r2SCAN meta-GGA predicts that an O atom (bonded to 1 In, 1 Ga and 1 Zn; 2.49 Å from the defect) at interstitial H (charge -1; as H on metal; nearest metals Ga at 1.7 Å, In at 2.0 Å, In at 2.4 Å, In at 3.2 Å and Ga at 3.4 Å) in amorphous InGaZnO4 of low density (4.75 g/cm³) (remark: such values missed their lab check; a learned potential made the glass; usually not the lowest form at this charge) has an electric quadrupole coupling constant C_Q of the O-17 nucleus of 5.39 MHz and an electric-field-gradient (EFG) asymmetry η of 0.29.